compound; symmetry; case; functional; result
Cs4OBrI; I4mm; -; r2SCAN+D3(BJ)-ATM; average volume per atom 44.4 A^3/atom
PdCu4Bi; F-43m; in the PdCu4Sb lattice; DFT-PBEsol; DOS near EF (about ±0.2 eV) 0.382 states/eV per atom